First-principles data

PdRb$_2$H$_6$ (Fm-3m, cubic), P = 3 GPa / r2SCAN / static relative permittivity 4.8
AuSrBaO$_2$I (C2/m, monoclinic) / r2SCAN / static relative permittivity 8.4